Simulation summary

PBEsol at r²SCAN's lattice gives Si incorporated on the Zr sublattice adjacent to Nb incorporated on the Zr sublattice in monoclinic ZrO2 (P21/c) (charge 0, C1 symmetry, local vibrational mode: the highest of 2, mainly a stretch of O-Si) (remark: its lab check passed, but had no case like this) a harmonic wavenumber of 908 cm-1.
TASK predicts that a vacant O site with SH introduced, near the interface of amorphous Al2O3 on amorphous InGaZnO4 (0.2 Å into the amorphous InGaZnO4 from interface 1) (remark: one site in one model; the glass itself may hold the carrier; the passivant doesn't stay bonded at the defect; an unsure charge correction; the same calculation in HSE06 missed its lab check) has a transition level above valence band of amorphous InGaZnO4 (+5/+3) of 0.62 eV.
DFT-HSE06 predicts that the Ga vacancy adjacent to O incorporated on the P sublattice in zinc-blende GaP (charge 0, spin 1, about C3v symmetry, nucleus: Ga with 4 P at 2.36 to 2.37 Å, 4.6 Å from the atom with the most spin, mean of 6 alike) (remark: the isotropic part lacks core polarization) has an isotropic ⁶⁹Ga hyperfine coupling a of -4.37 MHz and an axial ⁶⁹Ga hyperfine coupling b (A∥ = a + 2b) of -0.12 MHz.
PBEsol at r²SCAN's lattice gives the O vacancy adjacent to N incorporated on the O sublattice in cubic Sc2O3 (Ia-3) (charge -1, C1 symmetry, local vibrational mode: the only one) (remark: its lab check passed, but had no case like this; may lie within the host's longitudinal optical band) a harmonic wavenumber of 694 cm-1.
PBE0-D3(BJ)/SMD//B3LYP-D4 predicts that the aqueous oxidation of the Si-Sb bond of SiF3-SbH2 (a cluster model of antimony-doped silicon) by HO2⁻ (3 further explicit waters, etchant at 1 mol/L, multistep oxidation) (remark: this method missed its lab check; the change with temperature is unreliable) has a log10 of the Eyring rate per bond in s⁻¹ (80 °C, 1 mol/L of etchant) of 8.2.
DFT-HSE06 gives Si on the N site adjacent to Mg incorporated on the Si sublattice in beta-Si3N4 (on the N site with 3 Si neighbours at a mean 1.74 Å, net spin 1 μB at charge +2 and 0 μB at charge +1, in a metastable form at charge +1) (remark: it has rearranged away from the named sites; a lower electronic state was found; such values missed their lab check) an emission width at 0 K (electron capture at charge +2) of 0.46 eV and an emission width at 0 K (hole capture at charge +1) of 0.53 eV.
DFT-HSE06 predicts that Pt on Hf's site in HfZrO4 (Cmmm) has a distance from the Pt atom to its nearest neighbour, O (charge -1) of 2.05 Å, a displacement of the Pt atom from the lattice site (charge -1) of 0.00 Å, a distance from the Pt atom to its nearest neighbour, O (charge -2) of 2.06 Å, a displacement of the Pt atom from the lattice site (charge -2) of 0.00 Å, a distance from the Pt atom to its nearest neighbour, O (charge -4) of 1.95 Å and a displacement of the Pt atom from the lattice site (charge -4) of 1.30 Å.
HSE06 on r²SCAN geometries gives an In atom (neighbours O at 2.09, 2.15, 2.21 and 2.32 Å; nearest metal Zn at 2.86 Å; 1.78 Å from the defect) with the most spin in its sphere at an O vacancy with one H 3.4 Å away (charge 0; as H on metal; the missing O was bonded to 1 In, 2 Ga and 1 Zn; the metals nearest to the vacant site are In at 1.8 Å, Zn at 2.0 Å, Ga at 2.5 Å, Ga at 3.2 Å and Ga at 3.3 Å) in non-crystalline In–Ga–Zn oxide with [In]:[Ga]:[Zn] = 1:2:1 (remark: a learned potential made the glass; this form is never the stable one in HSE06) a net s spin on the atom (in its PAW sphere) of 0.190 electrons, a net p spin on the atom (in its PAW sphere) of 0.108 electrons and a net d spin on the atom (in its PAW sphere) of 0.004 electrons.
r²SCAN+rVV10 gives a (0001) slab in vacuum with 6 cation layers cleaved from bulk wurtzite AlN (space group P6_3mc) (2×2 cell, with 2 × (F⁻ added on the positive face and H⁺ added on the negative face) per 33 Å² cell) (remark: not checked against measurements; includes the effect of the field from its faces' net charge; the bare film is only metastable) an energy change from the bare film (per pair of charges put on the faces, taking up HF, negative if favorable) of -6.363 eV.
DD-PBE0 on HSE06 geometries predicts that the As vacancy adjacent to Sn incorporated on the Ga sublattice in zinc-blende GaAs (charge +1, spin 1/2, about Cs symmetry, nucleus: As with 3 Ga at 2.44 to 2.46 Å and 1 Sn at 2.73 Å, 5.99 Å from the atom with the most spin) (remark: this charge is never the stable one) has a quadrupole coupling eQVzz/h of ⁷⁵As of 25.4 MHz and a net spin on the atom (in its Voronoi cell) of 0.076 electrons.
RPBE predicts that substitutional Cl on Al sites at the IrAl(110)/TaN(0001) interface (WC-type TaN, Ta-terminated) (Γ = 1/1.14 atoms/nm², 9:16 interface supercell, twisted by 5.9°, TaN lattice strained -0.4% and -4.2%) (remark: not checked against measurements; an idealized interface, with no sites tried inside the TaN) has a segregation energy from a substitutional site in bulk IrAl (negative if bound) (most stable site) of -1.72 eV.
DFT-PBEsol gives Hf randomly substituted for Al in CuAl2 (I4/mcm) (2.9 per 100 lattice sites, or 4% of the Al sites) (remark: many defects may have changed form on relaxing) a root-mean-square displacement of the atoms from their lattice sites of 0.13 Å and a largest principal strain against the perfect crystal at equal volume (in any cell, uncertain by up to 2 points) of 0.7 %.